InGaZnO4 in the amorphous state, In atom (bonded to 6 O at 2.12 to 2.29 Å), sample 4, generated by quenching, no defect introduced by DFT (r2SCAN) (remark: such values missed their lab check, which had only other elements; a learned potential made the glass) -> quadrupole coupling C_Q of ¹¹⁵In 131 MHz, field-gradient asymmetry η 0.63
In2O3 in the amorphous state, In atom (bonded to 5 O; 2.92 Å from the defect) at an O vacancy holding one H (charge -1; as H on metal; the missing O was bonded to 3 In; nearest metals In at 1.8 Å, In at 1.9 Å, In at 2.2 Å, In at 3.5 Å and In at 3.5 Å) by HSE06 on r2SCAN geometries (remark: such values missed their lab check, which had only other elements; a learned potential made the glass; it may ionize in a larger cell; metals trap two of the electrons, and in HSE06 such forms are almost never as stable as charge +1) -> quadrupole coupling C_Q of ¹¹⁵In -257 MHz
amorphous InGaZnO_x (In/Ga/Zn molar ratio 3/1/2), In atom (bonded to 5 O; to 6 O without the defect; 3.77 Å from the defect) at interstitial H (charge +1; as a hydroxyl; nearest metals Zn at 2.4 Å, In at 2.5 Å, Ga at 2.6 Å, Ga at 2.9 Å and In at 2.9 Å) by HSE06 on r2SCAN geometries (remark: such values missed their lab check, which had only other elements; a learned potential made the glass; includes a lasting rearrangement of the glass) -> quadrupole coupling C_Q of ¹¹⁵In -231 MHz